Within PET-MAD-S 1.6 (machine-learned potential), GaAlRh2Ir2Ca4 [C2, #5] is found to have a bulk modulus B of 86 GPa.